Computed values

* amorphous SiO$_{2}$ with a surface OH density of 4.1 nm⁻², etch step (*O)3SiF + CF4(g) → (*O)2SiF2 + *OCF3 (CF4 breaking the Si-O back bond), cleavage of the 1.63 Å bond of the Si initially coordinated by F at 1.56 Å and O at 1.61, 1.62 and 1.63 Å, cell area 1.45 nm²: transition-state theory on HSE06-D3(BJ)//r2SCAN+rVV10 with a CCSD(T) cluster correction (remark: r2SCAN+rVV10 missed its lab check on barriers; one patch of a glass that a learned potential made; one site of one small amorphous model; the surface is metastable, as it has a lower form) log10 of the reaction rate per free site in s⁻¹ from the gas phase at 1 Torr and 25 °C -46.2, log10 of the reaction rate per free site in s⁻¹ from the gas phase at 1 Torr and 250 °C -25.4, log10 of the reaction rate per free site in s⁻¹ from the gas phase at 1 Torr and 600 °C -14.1, log10(k/s⁻¹) for barrier crossing from the adsorbed state at 25 °C -44.1, log10(k/s⁻¹) for barrier crossing from the adsorbed state at 250 °C -20.1, log10(k/s⁻¹) for barrier crossing from the adsorbed state at 600 °C -7.3
* bare Si(100), with buckled dimers (p(2×2)), reaction SiMe3Cl → SiMe3* + Cl* (dissociative adsorption), 1.18 nm² cell: transition-state theory on rev-vdW-DF2//r2SCAN+rVV10 (remark: r2SCAN+rVV10 missed its lab check on barriers) log10 of the reaction rate per free site in s⁻¹ from the gas at 1 Torr and 100 °C 3.2, log10 of the reaction rate per free site in s⁻¹ from the gas at 1 Torr and 200 °C 2.5, log10 of the reaction rate per free site in s⁻¹ from the gas at 1 Torr and 300 °C 2.1, log10 of the reaction rate per free site in s⁻¹ from the gas at 1 Torr and 400 °C 1.9, log10(k/s⁻¹) from the adsorbed state at 100 °C 6.8, log10(k/s⁻¹) from the adsorbed state at 200 °C 7.9